Calculated properties

the 180° domain wall on (10-10) in wurtzite CuI, the zigzag inversion boundary IDB* by LDA on r2SCAN+rVV10 geometries (remark: not checked against measurements; the functionals may have ended in unlike forms of the wall; a lower form on the path isn't counted) -> wall energy 7.9 mJ/m²